Calculated properties

formula & system & method & remark & average relative displacement of anions and cations on polarization reversal [Å] & path-averaged effective charge of an anion [e] \\
\hline
polar orthorhombic Hf$_{0.5}$Zr$_{0.5}$O$_2$ with Ti substituting for 12.5% of the cations & (001) film, 0% biaxial strain, Hf$_{14}$Zr$_{14}$Ti$_4$O$_{64}$ SQS cell, homogeneous polarization switching via Pbcm with O crossing the cation planes & r2SCAN+rVV10 & - & 0.709 & -2.03 \\
anion-doped polar o-Hf$_{0.5}$Zr$_{0.5}$O$_2$ with 3.12% of the anion sites occupied by N and 1.56% of the O sites vacant as charge compensation & uniform switching with polar-spacer interchange, (111) film, ε$_{biax}$ = 0%, one quasirandom Hf$_{16}$Zr$_{16}$O$_{61}$N$_2$ cell & r2SCAN+rVV10 & - & 0.550 & -1.99 \\
Cd-doped wurtzite ZnO with Cd on 8.33% of cation sites & (0001) epitaxial film, biaxial strain of +2%, alloy modelled by one Zn$_{44}$Cd$_4$O$_{48}$ SQS, spatially uniform P reversal passing through hexagonal BN-like layers & r2SCAN+rVV10 & - & 1.100 & -2.06 \\
charge-compensated Y/Gd co-doped polar orthorhombic HfO$_2$ (Pca2_1) with Y on 6.25% and Gd on 6.25% of cation sites and vacancies on 3.12% of O sites & no applied stress, Hf$_{28}$Y$_2$Gd$_2$O$_{62}$ quasirandom supercell (one configuration), homogeneous reversal via polar-spacer layer interchange & r2SCAN+rVV10 & - & 0.481 & -1.96 \\
Pca2₁ HfO$_2$ with 12.5% Sc on cation sites, compensated by vacancies on 3.12% of O sites & uniform switching through the tetragonal structure, (001) film, ε$_{biax}$ = 0%, one quasirandom Hf$_{28}$Sc$_4$O$_{62}$ cell & r2SCAN+rVV10 & the tetragonal structure is distorted & 0.469 & -1.95 \\
polar orthorhombic (Pca21) ZrO2 with La on 6.25% of the cation sites and compensating vacancies on 1.56% of the O sites & (111) film at -1% biaxial strain, one quasi-random Zr30La2O63 cell, uniform polarization reversal with the polar and spacer layers swapping roles & r2SCAN+rVV10 & - & 0.522 & -1.97 \\
polar orthorhombic HfO$_2$ with Ce substituting for 12.5% of the cations & uniform switching with polar-spacer interchange, (111) film, ε$_{biax}$ = -2%, one quasirandom Hf$_{28}$Ce$_4$O$_{64}$ cell & r2SCAN+rVV10 & - & 0.550 & -1.94 \\
polar orthorhombic HfO$_2$ (space group Pca2_1) with 6.25% of the cations replaced by Al and 6.25% by Ta & uniform switching with polar-spacer interchange, (001) film, ε$_{biax}$ = -2%, one quasirandom Hf$_{28}$Al$_2$Ta$_2$O$_{64}$ cell & r2SCAN+rVV10 & - & 0.556 & -2.03 \\
magnesium- and titanium-codoped wurtzite AlN, with 8.33% and 8.33% of cation sites occupied, respectively & (0001) epitaxial film, biaxial strain of +2%, alloy modelled by one Al$_{40}$Mg$_4$Ti$_4$N$_{48}$ SQS, spatially uniform P reversal passing through hexagonal BN-like layers & r2SCAN+rVV10 & - & 1.055 & -3.06 \\
polar orthorhombic (Pca21) Hf0.5Zr0.5O2 with Al on 12.5% of the cation sites and W on 6.25% of the cation sites & stress-free, one quasi-random Hf13Zr13Al4W2O64 cell, uniform polarization reversal with the polar and spacer layers swapping roles & r2SCAN+rVV10 & - & 0.381 & -1.94 \\
polar orthorhombic (Pca21) HfO2 with Ba on 6.25% of the cation sites and compensating vacancies on 3.12% of the O sites & (001) film at +2% biaxial strain, one quasi-random Hf30Ba2O62 cell, uniform polarization reversal with oxygen crossing the cation planes, through Pbcm & r2SCAN+rVV10 & - & 0.690 & -2.11 \\
lithium- and hafnium-codoped wurtzite GaN, with 2.08% and 4.17% of cation sites occupied, respectively & stress-free, single Ga$_{45}$Hf$_2$LiN$_{48}$ special quasirandom structure, collective polarization reversal through the hexagonal-BN-like intermediate & r2SCAN+rVV10 & - & 1.267 & -2.97 \\